{"formula": "HfZr₆Zn", "sg": "Pm-3", "xc": "r²SCAN", "shortest Zr–Zr distance [Å]": 2.74, "nearest-neighbour Zr–Zn distance [Å]": 3.11, "nearest-neighbour Hf–Zr distance [Å]": 3.14}